Within scalar-relativistic CCSD(T), an isolated Hf⁰–Hg⁰ atom pair (lowest state found, E(AB) − E(A) − E(B)) (remark: not checked against measurements) is found to have an interaction energy (0.9 Å apart) of 512.6 eV and an interaction energy (1 Å apart) of 314.9 eV.
an isolated Re⁰–Ir⁰ atom pair (lowest state found, E(AB) − E(A) − E(B)) was studied in scalar-relativistic Hartree-Fock (remark: not checked against measurements; lacks spin-orbit coupling, which matters here), where its interaction energy (1.8 Å apart) equals 7.084 eV and its interaction energy (2 Å apart) equals 3.174 eV.
an isolated Lu⁰–Ta⁰ atom pair (lowest state found, E(AB) − E(A) − E(B)) was studied in scalar-relativistic ωB97M-V (remark: not checked against measurements), where its interaction energy (0.9 Å apart) equals 431.4 eV and its interaction energy (1 Å apart) equals 255.6 eV.